Calculated properties

DFT-PBE run on Li2GeO3 [Cmc21], (100) surface, 14.5 Å film finished: E_surf = 0.54 J m-2
DFT-PBEsol run on Ba₂LaO₆Ta [R-3], neutral V_O defect, 30-atom cell, from the pure elements finished: E_form = 6.44 eV
DFT-PBE run on ordered Ge₀.₅Si₀.₅O₂ (110) [C222₁], 5.1 Å film finished: conduction band minimum below the vacuum level = 4.21 eV
DFT (r2SCAN) run on MgO [Fm-3m], (001) surface, 12.5 Å film finished: conduction band minimum below the vacuum level = 1.12 eV [expt.: MgO (Fm-3m): electron affinity 1 eV]
DFT-PBE run on AlCdInO₄ (11-20) [R3m], 8.3 Å film finished: conduction band minimum below the vacuum level = 4.47 eV
HSE06@PBE run on LiF, (001) film, about 10 Å thick, with Na for the outermost Li finished: conduction band minimum below the vacuum level = 0.68 eV
hybrid DFT (HSE06) run on Ga₆SSe₃Te₂, free-standing 2D crystal (remark: doubtful: it includes the strain energy of another functional's geometry) finished: ΔE_mix vs. isostructural 2D Ga₂TeSe and 2D Ga₂SSe = -9.946 meV per atom
DFT (r2SCAN) run on stishovite (SiO2) [P42/mnm], Ag substituting for Si, 1 in 8 (remark: doubtful) finished: net μ_spin per cell = 0.500 μ_B, largest atomic spin magnetic moment = 0.206 μ_B
DFT-PBEsol run on ordered In₂S₂.₅Se₀.₅ [C2], neutral S_Se defect, 40-atom cell finished: calculated E_gap (HOMO-LUMO) = 0.117 eV
AM05 run on O₂Zr [P4₂/nmc], Nb_Zr defect, 1 in 8 finished: calculated max. energy gap near E_F = 3.389 eV, calculated E_gap (HOMO-LUMO) = 0.000 eV [expt.: undoped O2Zr (tetragonal, P42/nmc): band gap 5.8 eV]
PET-OMat-S (machine-learned potential) run on TaNb3C4 [Pm-3m] finished: formation energy = -0.55 eV per atom
DFT-PBEsol run on CGe₄Si [Cm] finished: avg. NN distance (Si) = 1.892 angstrom
PBE+D3(BJ) run on ordered Mg₀.₅Zn₀.₅Br₂ [P2/m], free-standing 2D crystal, 1 layer finished: energy of cleavage = 0.21 J m-2
vdW-DF-cx run on AlLiS₂ (11-20) [R3m], 7.5 Å film (remark: doubtful: it includes the strain energy of another functional's geometry) finished: E_surf = 0.55 J m-2
DFT-PBEsol run on GeSiSn [P3m1], neutral Oᵢ defect, 24-atom cell (remark: doubtful) finished: N(E) within ~0.4 eV of E_F = 0.072 states/eV per atom
MACE-MPA-0 (machine-learned potential) run on ZrAs [Fm-3m], neutral O interstitial, 32-atom cell, Zr-rich finished: E_form = -2.30 eV